{"formula": "ReScSi", "sg": "P6̄2m, no. 189", "xc": "PBE", "ρ [g/cm³]": 8.99, "formation energy with respect to competing phases [meV per atom]": 26, "atomisation energy per atom [eV per atom]": 6.10, "N(E_F) [per eV per atom]": 0.96}
{"formula": "BeCu₄Li", "sg": "P6̄m2, no. 187", "xc": "r2SCAN", "ρ [g/cm³]": 5.80, "formation energy with respect to competing phases [meV per atom]": 130, "atomisation energy per atom [eV per atom]": 3.42, "N(E_F) [per eV per atom]": 0.33}
{"formula": "BLa₂N₄", "sg": "C2/m, no. 12", "xc": "r2SCAN", "ρ [g/cm³]": 5.15, "formation energy with respect to competing phases [meV per atom]": 78, "atomisation energy per atom [eV per atom]": 6.02, "N(E_F) [per eV per atom]": 0.19}
{"formula": "Li₅BCH₂", "sg": "P6̄m2, no. 187", "xc": "r2SCAN", "ρ [g/cm³]": 1.10, "formation energy with respect to competing phases [meV per atom]": 30, "atomisation energy per atom [eV per atom]": 3.26, "N(E_F) [per eV per atom]": 0.12}
{"formula": "DyRh₂Sn", "sg": "Fm3̄m, no. 225", "xc": "r2SCAN", "ρ [g/cm³]": 11.23, "formation energy with respect to competing phases [meV per atom]": 11, "N(E_F) [per eV per atom]": 0.52}
{"formula": "Cd₂GaI₃Te₂", "sg": "P3m1, no. 156", "xc": "r2SCAN", "ρ [g/cm³]": 5.42, "formation energy with respect to competing phases [meV per atom]": 40, "atomisation energy per atom [eV per atom]": 2.24}
{"formula": "RbH2IBr2", "sg": "Cm", "xc": "r2SCAN", "ρ [g/cm³]": 3.18, "formation energy with respect to competing phases [meV per atom]": 13, "atomisation energy per atom [eV per atom]": 2.32}
{"formula": "CaCuSb₂", "sg": "P4/nmm, no. 129", "xc": "r²SCAN+rVV10", "ρ [g/cm³]": 6.12, "formation energy with respect to competing phases [meV per atom]": 33, "atomisation energy per atom [eV per atom]": 3.54, "N(E_F) [per eV per atom]": 0.39}
{"formula": "Li2S", "sg": "Pnma", "xc": "r²SCAN+rVV10", "ρ [g/cm³]": 1.79, "formation energy with respect to competing phases [meV per atom]": 56, "atomisation energy per atom [eV per atom]": 3.56, "measured": "Li2S (Fm-3m): density = 1.66 g/cm³ (given as specific gravity), cohesive energy = 3.59 eV per atom (heats of formation)"}
{"formula": "HfTe", "sg": "P4/nmm, no. 129", "xc": "r²SCAN+rVV10", "ρ [g/cm³]": 10.27, "formation energy with respect to competing phases [meV per atom]": 12, "atomisation energy per atom [eV per atom]": 5.40, "N(E_F) [per eV per atom]": 0.56}
{"formula": "AgCl₄I", "sg": "Ibam, no. 72", "xc": "r²SCAN+D4", "ρ [g/cm³]": 3.82, "formation energy with respect to competing phases [meV per atom]": 8}
{"formula": "Pr₃Pt₂", "sg": "R3̄, no. 148", "xc": "r²SCAN+rVV10", "ρ [g/cm³]": 10.11, "formation energy with respect to competing phases [meV per atom]": 9, "N(E_F) [per eV per atom]": 0.92}